freestanding (111)-oriented cubic fluorite CeO₂ (Fm-3m) film 5 cation layers thick, 51 Å² surface cell, 5 H₂O added to each of the top and bottom faces by PBEsol on r2SCAN+rVV10 geometries (remark: not checked against measurements) => energy relative to the bulk cubic (fluorite, Fm-3m) phase and free H2O at 0 K -117.5 meV per cation